InGaZnO4 in a low-density amorphous state at 5.53 g/cm³, In atom (bonded to 6 O at 2.12 to 2.24 Å), defect-free quenched configuration #3 | HSE06 on r2SCAN geometries (remark: such values missed their lab check, which had only other elements; a learned potential made the glass) | quadrupole coupling C_Q of ¹¹⁵In: -129 MHz